Simulation summary

Formula, Symmetry, System, Functional, Remark, Result, lab value
Sn3NbS7Se, P3m1, "In substituting for Sn (site 3 of 3), 1 in 9", TM, doubtful: it includes the strain energy of another functional's geometry, substitution energy 0.82 eV, -
AgNiCoSb4, C2/m, -, MACE-MPA-0 (machine-learned potential), -, shear modulus (Hill average) 25.35 GPa; Young's modulus (Hill average) 68.63 GPa; highest zone-centre vibration of the computed cell 176.6 cm⁻¹; Poisson's ratio (Hill average) 0.354; longitudinal speed of sound in a polycrystal 3.739 km/s; transverse speed of sound in a polycrystal 1.779 km/s, -
filled skutterudite Fe4CaSb12, -, -, PBEsol+DMFT, -, largest lasting moment of a d shell in the paramagnet 0.619 μB; largest instantaneous moment of a d shell 1.735 μB, -
VTi3C3, Cmcm, "neutral C vacancy (site 1 of 2), 28-atom cell", DFT-r2SCAN, -, mean outward shift of the defect site's first shell of neighbours 0.090 Å; largest shift of a host atom 0.137 Å, -
PdFeOTe, P4/nmm, "(101) surface, 3.5 Å film", DFT-r2SCAN, "doubtful: the cells may differ in a second way, such as a distortion that only some of them made, so their differences needn't come from the stated change", surface energy 0.52 J/m2, -
FeBaO3, Pm-3m, "Co substituting for Fe, 12.5% Co", BEEF-vdW, doubtful, spin polarisation near the Fermi level -27.79 %, -
Pt3Cu7, C2/m, "(010) surface, 3.7 Å film", DFT-r2SCAN, -, density of states within about 0.2 eV of the Fermi level 0.413 states/eV per atom, -
WO2F2, Cc, -, DFT-HSE06, -, computed band gap 3.62 eV, -
NiPt2Si4, R-3m, -, rMS-RPBEl, doubtful: it includes the strain energy of another functional's geometry, formation energy -0.46 eV/atom, -
Co2TiSc, P4/mmm, -, DFT (LDA), -, density of states within about 0.2 eV of the Fermi level 1.028 states/eV per atom; mean Fermi velocity 2.845 10⁵ m/s; largest spin moment on one atom 0.000 μB, -
Zn4Ni4AuPd7, Immm, close pair, DFT-PBEsol, -, density of states within about 0.4 eV of the Fermi level 1.111 states/eV per atom; spin polarisation near the Fermi level -26.60 %; net spin moment of the cell 2.992 μB; largest spin moment on one atom 0.376 μB, -
sinoite (Si2N2O), -, "Ru substituting for Si, 6.25% Ru", DFT-PBEsol, doubtful, computed widest gap near the Fermi level 1.668 eV, -
RuVBaO6, P312, "(11-20)-oriented surface, 5.1 Å film", DFT-PBEsol, not the ground state, largest spin moment on one atom 0.431 μB, -
Sn2CdO2Br2, C2/m, "nanosheet, 1 layer", DFT (LDA), -, formation energy -1.22 eV/atom, -
AlSeCl, P3m1, -, PET-MAD-S 1.6+D3(BJ) (machine-learned potential), -, elastic constant C44 6.47 GPa; Poisson's ratio (Hill average) 0.266, -
PtLa2Ba, R-3m, "(11-20)-oriented surface, 8.4 Å film", HISS, -, computed band gap 0.00 eV, -
Mo2V5Ti, I4/mmm, -, DFT (LDA), -, density of states within about 0.4 eV of the Fermi level 1.451 states/eV per atom, -
RhTeCl, C2/m, "nanosheet, 2 layers", TASK, -, ionization energy 5.39 eV, -
Hf2Sc3Sb3, P63/mcm, "In substituting for Sb, 1 in 12", DFT-PBEsol, -, substitution energy 1.20 eV, -
antiferrodistortive TiSrO3, -, -, MACE-MPA-0 (machine-learned potential), -, formation energy -3.30 eV/atom, TiSrO3 (Pm-3m): formation enthalpy -398.9 kcal/mol
GaIn4Te4Se, Imm2, "(1 0 0)-oriented surface, 4.3 Å film", DFT-PBEsol, -, work function 4.81 eV, -
SrH2S2, P-3m1, "nanosheet, 2 layers", r2SCAN+D3(BJ), -, cleavage energy 0.26 J/m2, -
CdK4Cl6, R-3c, "neutral K vacancy (8-fold site), 44-atom cell", DFT-PBEsol, doubtful, net spin moment of the cell 0.330 μB; largest spin moment on one atom 0.021 μB, -
PdZrSb, Pnma, "(0 0 1)-oriented surface, 4.0 Å film", DFT-HSE06, -, computed band gap 0.00 eV, -